{"compound": "orthorhombic zinc silicon nitride", "method": "mBJ", "calculated band gap [eV]": 4.42}
{"compound": "4H-zinc monosulfide", "system": "(11-20) biaxial strain, ε = +0.5%", "measured": "unstrained ZnS (4H, P63mc): band gap = 3.85 eV", "method": "r²SCAN", "calculated band gap [eV]": 2.69}
{"compound": "monoclinic AlSBr", "space_group": "P21/m", "method": "evGW0@PBEsol", "calculated band gap [eV]": 5.63}
{"compound": "monoclinic ordered Zr0.25Ti0.75O2", "space_group": "Pm", "system": "uniaxially strained by +2.4% along [010], zero transverse strain", "method": "HSE06", "calculated band gap [eV]": 4.11}
{"compound": "α-UH2O4", "method": "r²SCAN", "calculated band gap [eV]": 2.20}
{"compound": "trigonal tungsten hemicarbide", "space_group": "P-31m", "measured": "W2C (orthorhombic, Pbcn): band gap = 0 eV (metallic, no gap)", "method": "LDA", "calculated band gap [eV]": 0.00}
{"compound": "hexagonal molybdenum(IV) selenide", "space_group": "P-6m2", "system": "pressure: 2 GPa", "measured": "MoSe2 (2H, P63/mmc) at ambient pressure: band gap = 1.1 eV (bulk, indirect)", "method": "DSH", "calculated band gap [eV]": 1.32}
{"compound": "orthorhombic vanadium monotelluride", "space_group": "Cmcm", "system": "(001) biaxial strain, ε = -1%", "method": "PBEsol", "calculated band gap [eV]": 0.00}
{"compound": "tetragonal Fe2NiSn", "space_group": "P4/mmm", "method": "PBEsol+DMFT", "calculated band gap [eV]": 0.00}
{"compound": "triclinic C20H16Br2", "space_group": "P-1", "method": "rVV10", "calculated band gap [eV]": 2.84}
{"compound": "cubic Ti6RuBi", "space_group": "Pm-3", "system": "pressure: 6 GPa", "method": "HSE06", "calculated band gap [eV]": 0.00}
{"compound": "rhombohedral elemental selenium", "space_group": "R-3m", "system": "pressure: 8 GPa", "measured": "Se (gray, helical chains, P3121) at ambient pressure: band gap = 1.84 eV", "method": "HSEsol", "calculated band gap [eV]": 0.00}